LaCu$_{2}$Zn$_{2}$B (lanthanum copper zinc boride) [P4/mmm, tetragonal] | PBEsol | DOS near E$_{F}$ (about ±0.2 eV) 0.572 states/eV per atom | polycrystalline shear modulus in the Voigt-Reuss-Hill approximation 42.94 GPa | polycrystalline Young's modulus (Hill) 113.7 GPa | C11 212.2 GPa | C12 59.90 GPa | C13 64.15 GPa
Ta6AgAu3 [Amm2] | SCAN+rVV10 | DOS near E$_{F}$ (about ±0.2 eV) 0.583 states/eV per atom
TiTaCu$_{2}$Ge$_{4}$ (titanium tantalum copper germanide) [P4mm, tetragonal] | r2SCAN-L | DOS near E$_{F}$ (about ±0.2 eV) 0.200 states/eV per atom
intermetallic Li$_{5}$AgCu$_{4}$ [Cmmm, orthorhombic] | LDA | DOS near E$_{F}$ (about ±0.2 eV) 0.324 states/eV per atom